1. Ta adatom on the Si-terminated (211) surface of CuAl2-type Ta2Si, top atoms shifted to the lowest form found in the cut's own cell: PBEsol + transition-state theory with r2SCAN vibrations (remark: the same calculation in r2SCAN missed its lab check on pure metals' adatoms; this form of the face wouldn't be stable in equilibrium) log₁₀(D∥ / cm² s⁻¹) of the defect at 300 °C, parallel to [-111] -15.3, log10 [δ_sD_s (cm³/s)] along [-111], 100 °C, stoichiometric compound -40.0, log10 [δ_sD_s (cm³/s)] along [-111], 300 °C, stoichiometric compound -29.7, log10 [δ_sD_s (cm³/s)] along [-111], 400 °C, stoichiometric compound -26.8
2. Si atom adsorbed on the Si-terminated C49-TiSi2(021) surface, ideal cut: PBEsol + transition-state theory with r2SCAN vibrations (remark: the same calculation in r2SCAN missed its lab check on pure metals' adatoms; a lower path may exist; another, rearranged cut of this plane is lower; this ideal face wouldn't be stable in equilibrium) log10 D_defect (cm²/s) at 300 °C, ⊥ [100] -10.2
3. tetragonal CuAl2 in I4/mcm, aluminum self-interstitial (Al_i): r2SCAN + transition-state theory with r2SCAN vibrations (remark: this method missed its lab check on diffusion in compounds; its lowest form is Al on Cu's site plus Cu interstitial) log10 of the basal-plane defect diffusion coefficient in cm²/s at 300 °C -9.9
4. tetragonal Al3Hf in I4/mmm, Hf_Al-V_Al pair, D022 structure: RPBE + transition-state theory with r2SCAN vibrations (remark: the same calculation in r2SCAN missed its lab check on diffusion in compounds; its lowest form is Hf vacancy plus 2 × Hf on Al's site) log10 of the basal-plane defect diffusion coefficient in cm²/s at 300 °C -16.1
5. the Si adatom on Si/Ta-terminated C40 TaSi2(11-20), ideal cut, lowest-energy termination: PBEsol + transition-state theory with r2SCAN vibrations (remark: the same calculation in r2SCAN missed its lab check on pure metals' adatoms; this ideal face wouldn't be stable in equilibrium) log10 D_defect (cm²/s) at 300 °C, ⊥ [001] -11.2
6. Si adatom on the Ca-terminated (010) surface of CrB-type CaSi, ideal cut, lowest-energy termination: r2SCAN + transition-state theory with r2SCAN vibrations (remark: this method missed its lab check on pure metals' adatoms; uses lower magnetic states in which it wasn't relaxed) log10 D_defect (cm²/s) at 300 °C, ⊥ [001] -16.7, log10 of the surface diffusion coefficient for mass transport times layer thickness, δD_s in cm³/s, at 100 °C across [001] for the stoichiometric crystal -38.1, log10 of the surface diffusion coefficient for mass transport times layer thickness, δD_s in cm³/s, at 300 °C across [001] for the stoichiometric crystal -27.9, log10 of the surface diffusion coefficient for mass transport times layer thickness, δD_s in cm³/s, at 400 °C across [001] for the stoichiometric crystal -25.1
7. adsorbed atomic W on the W(321) surface (bcc phase), ideal cut: RPBE + transition-state theory with r2SCAN vibrations (remark: the same calculation in r2SCAN missed its lab check; a lower path may exist) log10 D_defect (cm²/s) at 300 °C, ⊥ [-111] -20.1, log10 of the in-plane surface mass-transfer diffusivity δD perpendicular to [-111] in cm³/s at 100 °C -47.5, log10 of the in-plane surface mass-transfer diffusivity δD perpendicular to [-111] in cm³/s at 300 °C -34.0, log10 of the in-plane surface mass-transfer diffusivity δD perpendicular to [-111] in cm³/s at 400 °C -30.2
8. tetragonal Al4Ca in I4/mmm, Ca_Al-V_Al pair: RPBE + transition-state theory with r2SCAN vibrations (remark: the same calculation in r2SCAN missed its lab check on diffusion in compounds) log10 of the basal-plane defect diffusion coefficient in cm²/s at 300 °C -13.0
9. the Al vacancy on Al-terminated C2/m CuAl(11-1), top atoms shifted to the lowest form found in the cut's own cell, cell with β = 125°: PBEsol + transition-state theory with r2SCAN vibrations (remark: the same calculation in r2SCAN missed its lab check on pure metals' adatoms; this form of the face wouldn't be stable in equilibrium; the path runs obliquely to this direction) log₁₀(D∥ / cm² s⁻¹) of the defect at 300 °C, parallel to [1-10] -9.9, log10 [δ_sD_s (cm³/s)] along [1-10], 100 °C, stoichiometric compound -25.5, log10 [δ_sD_s (cm³/s)] along [1-10], 300 °C, stoichiometric compound -20.4, log10 [δ_sD_s (cm³/s)] along [1-10], 400 °C, stoichiometric compound -19.0
10. Hf adatom on the Al/Hf-terminated (001) surface of CrB-type HfAl, ideal cut: r2SCAN + transition-state theory with r2SCAN vibrations (remark: this method missed its lab check on pure metals' adatoms; its lowest form is Hf on Al's site plus Al adatom; uses lower magnetic states in which it wasn't relaxed; this ideal face wouldn't be stable in equilibrium) log₁₀(D∥ / cm² s⁻¹) of the defect at 300 °C, parallel to [100] -15.6
11. cubic OsAl in Pm-3m, aluminum vacancy defect (Vac_Al): RPBE + transition-state theory with r2SCAN vibrations (remark: the same calculation in r2SCAN missed its lab check on diffusion in compounds; its lowest form is Os vacancy plus Os on Al's site; uses lower magnetic states in which it wasn't relaxed) base-10 logarithm of the defect diffusivity in cm²/s at 300 °C -27.4
12. Sc vacancy on Al-terminated L12 Al3Sc(110), ideal cut, lowest-energy termination: RPBE + transition-state theory with r2SCAN vibrations (remark: the same calculation in r2SCAN missed its lab check on pure metals' adatoms; a lower path may exist) log₁₀(D∥ / cm² s⁻¹) of the defect at 300 °C, parallel to [001] -17.2, log10 [δ_sD_s (cm³/s)] along [001], 100 °C, stoichiometric compound -45.8, log10 [δ_sD_s (cm³/s)] along [001], 300 °C, stoichiometric compound -32.2, log10 [δ_sD_s (cm³/s)] along [001], 400 °C, stoichiometric compound -28.4
13. Au monovacancy on the mixed Al–Au termination of P21/m AuAl(10-1), ideal cut, lowest-energy termination, cell with β = 92°: RPBE + transition-state theory with r2SCAN vibrations (remark: the same calculation in r2SCAN missed its lab check on pure metals' adatoms; a lower path may exist; this ideal face wouldn't be stable in equilibrium) log10 D_defect (cm²/s) at 300 °C, ⊥ [010] -8.1, log10 of the surface diffusion coefficient for mass transport times layer thickness, δD_s in cm³/s, at 100 °C across [010] for the stoichiometric crystal -28.5, log10 of the surface diffusion coefficient for mass transport times layer thickness, δD_s in cm³/s, at 300 °C across [010] for the stoichiometric crystal -21.9, log10 of the surface diffusion coefficient for mass transport times layer thickness, δD_s in cm³/s, at 400 °C across [010] for the stoichiometric crystal -20.0
14. tetragonal Os2Al3 in I4/mmm, osmium self-interstitial (Os_i): PBEsol + transition-state theory with r2SCAN vibrations (remark: the same calculation in r2SCAN missed its lab check on diffusion in compounds; its lowest form is Os on Al's site plus Al interstitial; a lower path may exist; uses lower magnetic states in which it wasn't relaxed) log10 of the basal-plane defect diffusion coefficient in cm²/s at 300 °C -6.9
15. Al3Zr in I4/mmm, Al on Zr's site paired with one Zr vacancy, D023 structure: PBEsol + transition-state theory with r2SCAN vibrations (remark: the same calculation in r2SCAN missed its lab check on diffusion in compounds; a lower path may exist; an unusually large prefactor, for which the harmonic approximation is untested) base-10 logarithm of the c-axis defect diffusivity in cm²/s at 300 °C -40.9
16. cubic OsSi in Pm-3m, Os_Si-V_Si pair: RPBE + transition-state theory with r2SCAN vibrations (remark: the same calculation in r2SCAN missed its lab check on diffusion in compounds; uses lower magnetic states in which it wasn't relaxed) base-10 logarithm of the defect diffusivity in cm²/s at 300 °C -15.5
17. tetragonal Al3Ta in I4/mmm, tantalum self-interstitial (Ta_i), D022 structure: r2SCAN + transition-state theory with r2SCAN vibrations (remark: this method missed its lab check on diffusion in compounds; its lowest form is Ta on Al's site plus Al interstitial) log10 of the basal-plane defect diffusion coefficient in cm²/s at 300 °C -22.7
18. orthorhombic Al3Ni in Pnma, aluminum vacancy defect (Vac_Al): r2SCAN + transition-state theory with r2SCAN vibrations (remark: this method missed its lab check on diffusion in compounds) base-10 logarithm of the c-axis defect diffusivity in cm²/s at 300 °C -6.1
19. adsorbed Si atom on Si-terminated LaSi2(112) (ThSi2 structure), ideal cut, lowest-energy termination: PBEsol + transition-state theory with r2SCAN vibrations (remark: the same calculation in r2SCAN missed its lab check on pure metals' adatoms; this ideal face wouldn't be stable in equilibrium) log10 D_defect (cm²/s) at 300 °C, ⊥ [-110] -13.8
20. isolated Zr adatom on C49-type ZrSi2(021) with Si termination, ideal cut: PBEsol + transition-state theory with r2SCAN vibrations (remark: the same calculation in r2SCAN missed its lab check on pure metals' adatoms; a lower path may exist; a lower form of the defect may exist; another, rearranged cut of this plane is lower; this ideal face wouldn't be stable in equilibrium) log10 D_defect (cm²/s) at 300 °C, ⊥ [100] -17.7, log10 of the surface diffusion coefficient for mass transport times layer thickness, δD_s in cm³/s, at 100 °C across [100] for the stoichiometric crystal -59.2, log10 of the surface diffusion coefficient for mass transport times layer thickness, δD_s in cm³/s, at 300 °C across [100] for the stoichiometric crystal -41.7, log10 of the surface diffusion coefficient for mass transport times layer thickness, δD_s in cm³/s, at 400 °C across [100] for the stoichiometric crystal -36.9
21. Al3Nb in I4/mmm, Nb vacancy, D022 structure: RPBE + transition-state theory with r2SCAN vibrations (remark: the same calculation in r2SCAN missed its lab check on diffusion in compounds; a lower path may exist) log10 of the basal-plane defect diffusion coefficient in cm²/s at 300 °C -36.6
22. cubic Al3Li in Pm-3m, Li_Al-V_Al pair: r2SCAN + transition-state theory with r2SCAN vibrations (remark: this method missed its lab check on diffusion in compounds) base-10 logarithm of the defect diffusivity in cm²/s at 300 °C -8.7